DFT results

Formula, Space group, Case, Theory, Remark, Result
HfAuZn4, P6/mmm, "(11-20) surface, 8.6 Å film", GGA-PBEsol, -, density of states within about 0.2 eV of the Fermi level 0.475 states/eV per atom
Mn₂Fe₄PdNi₅, "P2/m, monoclinic", "Co at the Mn position, 1/4 substitution", r²SCAN, -, substitution energy 0.20 eV
La2CoRhO6, R-3, -, GGA-PBEsol, without LO-TO splitting, highest zone-center phonon 593 cm-1
TiW2Mn, F-43m, "(110) surface, 10.8 Å film", rMS-RPBEl, -, density of states within about 0.2 eV of the Fermi level 0.848 states/eV per atom; spin polarisation near the Fermi level -3.53 %; largest spin moment on one atom 2.920 μB